DFT results

Compound	System	Theory	Mean distance to the nearest neighbour [Å]	Height between the outermost atoms [Å]	Lattice constant a [Å]	Mean distance from the Zr site to its 6 nearest neighbours [Å]
ZrS2	two-dimensional (2D) nanosheet	DFT-PBEsol	2.547	2.899	3.628	2.547